- NbTe4 in P4/ncc: r²SCAN+rVV10 shear modulus 25 GPa, E 63 GPa
- cubic Mn2CrAl in Fm-3m: r2SCAN meta-GGA shear modulus 62 GPa, E 152 GPa
- hexagonal CoWN2 in P63/mmc: r2SCAN meta-GGA shear modulus 149 GPa, E 382 GPa
- Li3LaGdNb19O32 in P1: r2SCAN meta-GGA shear modulus 53 GPa, E 137 GPa
- cubic Cs4SnF3 in I-43m: r2SCAN meta-GGA shear modulus 8 GPa, E 20 GPa
- hexagonal TlGdSe2 in P63/mmc: r2SCAN meta-GGA shear modulus 22 GPa, E 57 GPa
- Fe3Co14Ni6B6 in R-3m: r2SCAN meta-GGA shear modulus 106 GPa, E 277 GPa
- Hf2Zr4Pb2SnC4 in P3m1: r2SCAN meta-GGA shear modulus 84 GPa, E 208 GPa